In7GeIrO8 (F-43m) / r²SCAN+rVV10 / magnetization M: 0.00 μ_B/atom
S₂Sc₃Si (Immm) / PBEsol / magnetization M: 0.00 μ_B/atom
Nd₄SbTe₃ (I4/mmm) / r2SCAN (remark: 4f moments left out) / magnetization M: 0.00 μ_B/atom
AsCoMn (Pnma) / r2SCAN / magnetization M: 1.03 μ_B/atom
Mn₃Sn₂ (Pnma) / r2SCAN (remark: the magnetic order is undecided) / magnetization M: 2.13 μ_B/atom
Li₄Sn₃ (Immm) / r2SCAN / magnetization M: 0.00 μ_B/atom
Tb2CoGa8 (P4/mmm) / PBEsol (remark: 4f moments left out) / magnetization M: 0.00 μ_B/atom
MnCuGa (P63/mmc) / r²SCAN+rVV10 / magnetization M: 0.00 μ_B/atom
AgHgY₂ (Fm3̄m) / r2SCAN / magnetization M: 0.00 μ_B/atom
Cs2PtI4 (P4/mmm) / r²SCAN+rVV10 / magnetization M: 0.00 μ_B/atom
Gd₃O₆Sc (R3̄) / r2SCAN / magnetization M: 0.00 μ_B/atom
CaNaO₆Ta₂ (R32) / r2SCAN / magnetization M: 0.00 μ_B/atom